Computed values

Within PBEsol on r²SCAN geometries, Sn in solid solution in HfB2 (space group P6/mmm) (Δμ_i ≤ 0 and vacancy E_f ≥ 0 as the only bounds on the rich limits, no limits from other compounds) (remark: the same calculation in r2SCAN missed its lab check; may not be converged with the cell's size; this route is in doubt) is found to have an equilibrium activation energy for diffusion by the Hf vacancy mechanism, relative to its most stable site (Hf-rich limit) of 11.09 eV and an equilibrium activation energy for diffusion by the Hf vacancy mechanism, relative to its most stable site (B-rich limit) of 7.10 eV.